DFT results

## F5 Rb1 Xe1 in Pnma, No. 62
r²SCAN+rVV10 results
net spin moment: 0.00 μB/atom

## B1 Ru1 in P6₃/mmc, No. 194
r²SCAN results
net spin moment: 0.00 μB/atom

## KBeN in I4/mmm
r²SCAN results
net spin moment: 0.00 μB/atom

## ordered Ba₀.₅Sr₀.₅O in Fd3̄m, No. 227
r²SCAN+rVV10 results
net spin moment: 0.00 μB/atom